Calculations on Nb2TaHfC4 (space group Cmmm, #65) with hybrid DFT (HSE06) yield a theoretical VBM–CBM gap of 0.0 eV. Calculations on Mn2La2O3Te2 (space group I4/mmm, #139) ((100)-plane biaxial strain: -2.4%) with LDA+U yield a theoretical VBM–CBM gap of 1.3 eV.